DFT results

optB86b-vdW run on tetragonal Ga2ZnRh3 (P4/mmm, No. 123) finished: density of states within about 0.4 eV of the Fermi level = 0.241 states/eV per atom
r²SCAN+D3(BJ) run on PtCl3I (C2/m) finished: mean electron mass = 0.53 m_e
HSE06 run on rhombohedral TiHfMg2O6 (R3, No. 146), +1.5% uniaxial strain along [0001] finished: calculated band gap = 5.33 eV
GGA-PBEsol run on orthorhombic Ga3AsS2 (Immm, No. 71) (remark: without LO-TO splitting) finished: top optical phonon = 237 cm-1
BLYP+U run on AlVO4 (F-43m), -1% biaxial strain in the (001) plane (remark: without LO-TO splitting) finished: top optical phonon = 1006 cm-1
GGA-PBEsol run on tetragonal V2HfTa3C6 (P4mm, No. 99) finished: calculated band gap = 0.00 eV
rMS-RPBEl run on orthorhombic PtRuMo4Nb2 (Pmmm, No. 47) finished: calculated band gap = 0.00 eV
LDA run on orthorhombic AlIn3As3Sb (Pmm2, No. 25), at 1 GPa finished: calculated band gap = 0.00 eV